Simulation summary

## tetragonal BaAl2ZrO6 in P4/mmm
AM05 results
computed smallest direct gap: 2.122 eV

## trigonal CdHgAsCl in P3m1, at 0.5 GPa
optB86b-vdW results
density of states within about 0.2 eV of the Fermi level: 0.173 states/eV per atom

## monoclinic Mg5Zn2O7 in C2/m
r²SCAN results
volume: 9 Å³/atom

## MgSeO4 in Cmcm
HSE06@PBE results
computed band gap: 4.9 eV